[r²SCAN] GeNb₂O₇ [P2/c, #13]: formation enthalpy = -2.52 eV per atom
[PBE] lead aluminate (PbAl₂O₄) [I-4, #82]: calculated band gap = 3.48 eV
[r²SCAN] CoInCm₂O₆ [P2₁/c, #14]: calculated band gap = 1.70 eV
[PBE] La₃NbSb₅ [P6₃/mcm, #193]: V/N = 28.0 Å³ per atom
[r²SCAN] Li₂MgSn [F-43m, #216]: density ρ = 3.36 g cm⁻³, signed distance to the hull of all other phases (positive above) = -3 meV/atom, atomization energy per atom = 2.43 eV per atom, N(E_F) = 0.03 per eV per atom
[HSE06] TlTaF6 [R-3]: magnetization M = 0.00 μB per atom
[r²SCAN] LiY₂CuGe₂ [P-6m2, #187]: elastic shear modulus = 61.7 GPa, modulus of elasticity = 147 GPa
[PBE] TaW [Pm-3m, #221]: formation enthalpy = -0.10 eV per atom
[PBE] Ti₅ZnSb₃ [P6₃/mcm, #193]: density ρ = 6.89 g cm⁻³, signed distance to the hull of all other phases (positive above) = -65 meV/atom, atomization energy per atom = 4.47 eV per atom, N(E_F) = 0.56 per eV per atom
[r²SCAN] PtCuAl [P-3m1, #164]: V/N = 13.6 Å³ per atom
[r²SCAN+rVV10] RbSbCl₂F₂ [P2/c, #13]: formation enthalpy = -2.14 eV per atom
[r²SCAN+rVV10] GdWO4Br [C2/m]: formation enthalpy = -2.72 eV per atom